r²SCAN run on Ti2Ir2SiGe (Pmn21) finished: density of states within about 0.4 eV of the Fermi level = 0.628 states/eV per atom
r²SCAN run on NbMnFe (Imma) finished: density of states within about 0.4 eV of the Fermi level = 1.340 states/eV per atom